Crystal; Symmetry; Case; Theory; Remark; Result; experiment
Cu2In2Pt2TiZr; No. 115; -; DFT (r2SCAN); -; ΔE_f -0.60 eV atom⁻¹; -
TiSe2; R3m; -; DFT (LDA); -; "density of states within about 0.2 eV of the Fermi energy 0.605 states/eV per atom; Fermi-surface average of v_F 2.185 10⁵ m/s"; -
magnesium orthosilicate (Mg2SiO4); No. 164; -; hybrid DFT (HSE06); -; computed min. direct gap 6.668 eV; Mg2SiO4 (forsterite, olivine, Pnma): band gap 8.8 eV (approximate)
ZrGa2-type Al2Ti; -; (100) biaxial strain, ε = -2%; DFT-PBEsol; without LO-TO splitting; highest Γ-point phonon frequency 379 1/cm; -
Ca2NbO6Sc; No. 148; -; SevenNet-l3i5 (machine-learned potential); -; ΔE_f -3.07 eV atom⁻¹; -
Hg2SnTe4Tl2; No. 12; -; optB88-vdW; doubtful: it includes the strain energy of another functional's geometry; ΔE_f -0.17 eV atom⁻¹; -
MnFeZnAl3; I4/mmm; on the lattice of MnFeAgAl3; hybrid DFT (HSE06); -; "density of states within about 0.4 eV of the Fermi energy 0.317 states/eV per atom; spin polarisation of the electronic states near the Fermi level -4.57 %; largest on-site spin moment 3.735 Bohr magnetons"; -
In3Ni2Sr; No. 191; -; LAK; -; average volume per atom 22.4 Å³/atom; -